Computed values

ZrSi2 in Cmcm, P migration by the interstitial mechanism, at rest P takes a site of Si and pushes that atom out, at the highest saddle for diffusion along [100], P next to 5 Si and 2 Zr / r2SCAN meta-GGA / P Bader charge -1.79 e / volume of the P atom's Bader basin 18.1 Å^3
zinc-blende InP in F-43m, Cd on In's site next to Si on In's site, charge 0 / r2SCAN meta-GGA / QTAIM charge of a single P atom 1.3 Å away from the defect centre -1.03 e / mean QTAIM charge q(P) of 2 atoms 3.1 Å from the centre of the defect -1.02 e / mean QTAIM charge q(P) of 2 atoms 3.3 Å from the centre of the defect -0.81 e / mean QTAIM charge q(In) of 2 atoms 3.5 Å from the centre of the defect 0.82 e / mean QTAIM charge q(In) of 2 atoms 3.6 Å from the centre of the defect 0.82 e / QTAIM charge of a single P atom 4.2 Å away from the defect centre -1.03 e
P substituting for W in amorphous W₂C, mean over sites / r2SCAN meta-GGA (remark: a learned potential made the glass) / net Bader charge of P -0.60 e / QTAIM atomic volume of P 14.7 Å^3 / atomic magnetic moment of P 0 μB / nearest-neighbor distance of P 2.26 Å
hexagonal tantalum mononitride (TaN) in #189, V_N–P complex, P next to 5 Ta and 2 N / r2SCAN meta-GGA / P Bader charge -1.28 e / volume of the P atom's Bader basin 15.3 Å^3